Calculated properties

formula  theory  valence band offset of MnF2 with respect to SrCN2 [eV]  conduction band offset of MnF2 with respect to SrCN2 [eV]
MnF2 (110) [P42/mnm]/SrCN2 (01-12) [R-3m]  r²SCAN+rVV10 with HSE06 band edges  -1.44  -1.03